{"compound": "isolated Cu adatom on Al(111) whose top layer contains Sn at a fraction of 1/4", "method": "r2SCAN+rVV10", "remark": "not checked against measurements; the adatom is metastable, as it's lower once it enters or rearranges the surface; the added element's arrangement is assumed", "hopping barrier along the easiest diffusion direction [eV]": 0.619, "barrier for replacement of a surface-layer atom by the adatom (exchange process) [eV]": 0.397}